β-Si3N4(10-10) with 4.5 NH2 and 4.5 NH per nm², band of the Hf-Cl stretch of Cl bonded to Hf (mixed with the wag of NH2 bonded to Si; the higher in wavenumber of 2 such; 2 modes per cell) at the reacting site after the step N-H* + HfCl4 → N-HfCl3* + HCl, 1.3 nm² cell by r2SCAN+rVV10 (remark: the product may have lower forms; less sure, as it couples to atoms that were held) => participation of the named motion in the band 46 %
amorphous SiO2 surface model (OH coverage = 4.1 nm⁻²), band of the rock of CH3 bonded to N (mixed with the rock of CH3 bonded to C; the higher in wavenumber of 2 such; 2 modes per cell) at the reacting site before the step (O)2Hf(NEtMe)2* + H2O → (O)2Hf(NEtMe)(OH)* + HNEtMe (earlier: Hf(NEtMe)4 binds at O-H and loses NEtMe as HNEtMe, then the grafted group loses NEtMe as HNEtMe to another O-H), A_cell = 1.5 nm² by r2SCAN+rVV10 (remark: one small patch, and a learned potential made the glass) => participation of the named motion in the band 34 %
bare ruthenium (0001) substrate, band of the torsion of CH3 bonded to Si (mixed with the torsion of CH3 bonded to N; one mode per cell) at the reacting site after the step SiMe3* → SiMe2* + Me* (earlier: SiMe3(NMe2) dissociates at its bond to NMe2), A_cell = 1.0 nm² by r2SCAN+rVV10 (remark: the product may have lower forms) => participation of the named motion in the band 74 %
OH/H-terminated Si(100)-(2×1) (one of each per dimer, all OH on the same side of the dimer row), band of the rock of CH3 bonded to C (mixed with the rock of CH3 bonded to N; the highest in wavenumber of 3 such; 2 modes per cell) at the reacting site after the step O-H* + Hf(NEtMe)4 → O-Hf(NEtMe)3* + HNEtMe, A_cell = 1.2 nm² by r2SCAN+rVV10 (remark: the product may have lower forms) => participation of the named motion in the band 40 %